Calculated properties

wurtzite copper monochloride, uniaxial [1$\bar{1}$00] strain of -1%
functional: PBE
energy relative to the unstrained cell: 0.235 meV/atom
uniaxial stress, positive in tension: -0.287 GPa

WSSe [P-6m2]
functional: PBE+D3(BJ)
volume: 18.6 Å³/atom